First-principles data

## Cd₂SSe [P3m1], under uniaxial strain of +3% in the [0001] direction, other dimensions fixed
PBE results
energy relative to the unstrained cell: 5.418 meV/atom
uniaxial stress, positive in tension: 2.328 GPa